Relaxed structures from a DFT study of these cases:
- bulk polar (Pca21) Hf0.5Zr0.5O2; ordered alloy, stress-free
- bulk rutile RuO2; stress-free
- a shorted capacitor of polar (Pca21) Hf0.5Zr0.5O2 (001) between O-ended RuO2(100) electrodes; 8 cation planes thick, ordered alloy, rutile RuO2 strained to fit the film, abrupt single-domain model

They can include metastable forms, forms that only their symmetry keeps from distorting, and reference structures, such as a clean host or a free molecule. Many lattices were held, and may come from another functional. Learned potentials proposed many of the starting structures, and made any amorphous part.

A periodic stack of film and electrode (24 Hf, 156 O, 30 Ru and 24 Zr atoms), relaxed in r2SCAN+rVV10 with its third lattice vector free:
234
Lattice="5.2453 0 0 0.0046 15.1053 0 -1.848 1.1753 32.2799" pbc="T T T"
O 3.682 1.194 0.773
O 1.015 1.403 0.833
O 0.925 6.445 0.818
O 4.067 11.26 0.849
O 4.124 8.722 0.925
O 1.465 11.318 0.876
O 1.491 13.911 0.948
O 4.022 3.724 1.026
O 1.376 3.921 1.177
O 3.616 6.225 1.184
O 4.172 13.785 1.214
O 1.459 8.803 1.308
Zr 2.661 0.114 2.248
Zr 2.838 10.134 2.208
Hf 0.236 12.415 2.216
Hf 0.013 2.552 2.311
Hf -0.073 7.5 2.393
Zr 2.606 4.972 2.487
O 4.326 1.055 3.286
O 1.657 1.487 3.308
O 1.565 6.448 3.348
O 4.397 11.151 3.348
O 1.768 11.452 3.335
O 4.213 6.127 3.562
O 3.48 8.722 3.572
O 0.725 13.782 3.643
O 3.57 3.617 3.684
O 0.898 3.854 3.715
O 3.299 13.946 3.749
O 0.776 8.746 3.8
Zr 2.275 7.598 4.906
Zr 2.251 12.66 4.936
Hf 4.837 14.962 4.891
Zr 2.247 2.547 4.975
Hf 4.889 4.912 5.024
Hf 4.898 9.955 4.967
O 3.18 0.951 5.834
O 0.533 1.463 5.83
O 3.195 11.019 5.799
O 3.19 5.988 5.908
O 0.602 6.45 5.941
O 0.589 11.52 5.881
O 3.872 8.603 6.196
O 3.842 13.636 6.237
O 1.194 13.978 6.221
O 3.842 3.577 6.273
O 1.216 3.852 6.282
O 1.236 8.893 6.262
Zr 2.529 10.003 7.446
Hf -0.087 2.528 7.486
Zr 2.506 4.96 7.506
Hf -0.088 7.586 7.496
Hf -0.072 12.637 7.473
Zr 2.53 15.016 7.474
O 4.238 0.97 8.39
O 1.617 1.514 8.366
O 1.582 6.522 8.423
O 4.26 11.058 8.355
O 1.617 11.589 8.382
O 4.195 6.051 8.476
O 3.547 8.665 8.739
O 3.524 3.625 8.833
O 0.879 3.875 8.834
O 0.925 8.921 8.791
O 3.565 13.689 8.793
O 0.918 13.979 8.789
Zr 2.271 7.581 10.025
Hf -0.372 9.976 9.99
Zr 2.24 12.66 10.019
Hf -0.399 15.006 10.045
Zr 2.215 2.551 10.051
Hf -0.414 4.915 10.059
O 3.119 0.923 10.892
O 0.485 1.504 10.938
O 0.537 6.489 10.924
O 3.184 11.04 10.851
O 0.578 11.512 10.991
O 3.213 6.027 11.062
O 3.866 8.646 11.242
O 1.201 8.881 11.325
O 1.205 13.971 11.326
O 3.826 3.588 11.398
O 1.19 3.882 11.406
O 3.846 13.664 11.357
Hf -0.134 7.569 12.534
Zr 2.476 10.038 12.469
Hf -0.101 2.548 12.628
Zr 2.501 4.904 12.619
Hf -0.048 12.678 12.585
Zr 2.54 15.017 12.608
O 1.654 1.583 13.446
O 1.551 6.529 13.37
O 4.279 0.926 13.465
O 4.161 11.142 13.48
O 1.549 11.534 13.523
O 3.534 8.717 13.683
O 4.09 6.166 13.784
O 0.919 8.87 13.859
O 3.588 13.657 13.91
O 0.97 14.007 13.853
O 3.558 3.606 13.97
O 0.869 3.935 14.009
Zr 2.366 7.575 14.97
Hf -0.349 10.014 14.978
Zr 2.099 2.564 15.21
Zr 2.302 12.576 15.198
Hf -0.437 14.874 15.174
Hf -0.535 4.884 15.269
O 3.403 1.179 16.041
O 0.884 6.257 15.971
O 0.737 1.205 16.123
O 3.846 8.722 16.124
O 0.796 11.271 16.075
O 3.456 11.189 16.246
O 1.078 13.755 16.318
O 3.462 6.291 16.423
O 1.24 8.717 16.411
O 3.395 3.748 16.514
O 3.693 13.722 16.504
O 0.793 3.71 16.598
Hf -0.573 2.239 17.447
Zr 2.03 5.207 17.452
Hf -0.225 7.65 17.486
Hf -0.216 12.366 17.547
Zr 2.414 9.904 17.692
Zr 2.03 15.046 17.8
O 0.387 6.012 18.472
O 1.505 11.465 18.546
O 3.518 1.076 18.587
O 3.592 8.546 18.643
O 0.174 13.997 18.598
O 0.851 1.403 18.767
O 4.095 11.121 18.88
O 0.927 8.654 18.969
O -0.95 3.522 19.103
O 2.75 5.8 19.217
O 2.612 13.812 19.294
Ru -0.633 9.497 20.124
Ru 2.699 12.017 20.141
Ru -0.762 1.825 20.185
Ru 1.221 6.867 20.175
Ru 0.977 14.55 20.284
Ru 3.14 4.315 20.509
O 2.695 2.408 20.747
O 2.965 10.227 20.945
O -0.306 7.843 21.016
O 1.164 12.775 21.043
O -0.812 5.613 21.141
O -0.623 15.213 21.072
O 1.516 5.172 21.184
O 2.233 7.723 21.532
O 0.371 10.255 21.546
O 0.308 2.605 21.601
O 3.77 12.698 21.585
O 2.024 15.211 21.719
O 3.594 3.9 22.227
Ru 3.857 7.047 22.425
Ru 1.962 9.475 22.439
Ru 1.89 1.891 22.502
Ru 0.197 4.461 22.5
Ru 0.13 11.967 22.477
Ru 3.62 14.457 22.535
O 3.57 8.766 23.34
O 1.766 11.23 23.319
O 3.522 1.173 23.369
O 0.139 6.248 23.356
O -0.006 13.724 23.363
O 1.677 3.656 23.474
O 2.775 6.24 23.892
O 0.903 1.139 23.973
O 0.958 8.739 23.953
O -0.853 11.216 23.966
O 2.617 13.707 23.989
O -0.713 3.747 24.156
Ru -0.663 1.917 24.833
Ru 2.867 4.486 24.84
Ru 1.151 6.966 24.824
Ru -0.671 9.45 24.835
Ru 2.757 11.93 24.83
Ru 1.01 14.463 24.817
O 3.006 2.708 25.668
O 1.262 5.214 25.715
O -0.484 7.675 25.699
O 2.928 10.162 25.694
O 1.144 12.69 25.688
O -0.589 15.215 25.66
O 2.056 15.27 26.207
O 0.4 2.661 26.273
O -1.358 5.161 26.335
O 2.131 7.666 26.338
O 0.297 10.179 26.328
O -1.501 12.681 26.289
Ru 2.033 1.95 27.079
Ru 3.6 14.481 27.108
Ru 0.272 4.416 27.18
Ru -1.497 6.918 27.209
Ru 1.916 9.433 27.204
Ru 0.112 11.959 27.163
O 3.594 1.133 27.958
O 1.733 11.226 28.039
O -0.091 13.743 27.973
O 1.891 3.688 28.064
O 0.119 6.162 28.108
O 3.543 8.695 28.064
O 1.028 1.175 28.443
O -0.753 3.551 28.586
O -0.942 11.247 28.629
O 2.489 13.815 28.577
O 2.767 6.137 28.705
O 0.891 8.693 28.677
Ru -0.547 1.727 29.432
Ru 0.858 14.628 29.411
Ru 2.988 4.322 29.522
Ru 1.156 6.927 29.524
Ru -0.739 9.483 29.49
Ru 2.704 12.083 29.458
O 1.035 12.89 30.316
O 3.194 2.483 30.386
O 2.856 10.299 30.389
O -0.398 7.73 30.529
O -0.75 15.21 30.51
O 0.582 2.505 30.697
O 1.559 5.228 30.682
O -1.621 12.738 30.905
O -1.082 4.913 30.989
O 2.173 7.709 31.006
O 1.854 15.27 31.026
O 0.08 10.297 31.106
Zr 0.599 3.898 32.086
Hf 3.18 6.281 32.11
Hf 3.298 16.247 32.117
Zr 0.681 8.637 32.204
Hf -1.581 11.06 32.154
Zr 1.003 13.843 32.209
